{"formula": "a-SiO2 (4.1 OH/nm²)", "case": "(cyclopentadienyl)trimethoxohafnium adsorbed on a full inhibitor layer of (dimethylamino)trimethylsilane (bound by SiMe3(NMe2) + H* → SiC3H9* + C2H7N; 2.8 per nm²), less one molecule per cell,, A = 1.45 nm² per cell", "xc": "HSE06-D3(BJ)//r²SCAN+rVV10", "remark": "not checked against measurements; one patch of a glass that a learned potential made; the slab has a lower form", "energy change on adsorption of the intact molecule (negative if bound) [eV]": -0.77}
{"formula": "clean W(110) surface", "case": "HfCl4 adsorbed on a full inhibitor layer of diethyl sulfide (bound by Et2S → C2H5S* + C2H5*; 2.7 per nm²), less one molecule per cell,, A = 1.48 nm² per cell", "xc": "rev-vdW-DF2//r²SCAN+rVV10", "remark": "not checked against measurements", "energy change on adsorption of the intact molecule (negative if bound) [eV]": -2.13}
{"formula": "amorphous Si3N4 with 4.3 NH2 and 4.3 NH per nm²", "case": "(benzene)(1,3-cyclohexadiene)ruthenium adsorbed on a full inhibitor layer of acetylacetone (enol) (bound by Hacac + NH2* → C5H7O2* + NH3; 3.4 per nm²), 1.16 nm² cell", "xc": "r²SCAN+rVV10", "remark": "not checked against measurements; one patch of a glass that a learned potential made; the slab has a lower form", "energy change on adsorption of the intact molecule (negative if bound) [eV]": -0.62}
{"formula": "bare Ru(0001)", "case": "MoCl5 adsorbed on a full inhibitor layer of bis(dimethylamino)dimethylsilane (bound by SiMe2(NMe2)2 → SiC6H17N2* + ½ H2; 1.9 per nm²), 1.57 nm² cell", "xc": "rev-vdW-DF2//r²SCAN+rVV10", "remark": "not checked against measurements; the adsorbed precursor is ionized, so this holds only at about one per cell", "energy change on adsorption of the intact molecule (negative if bound) [eV]": -1.82}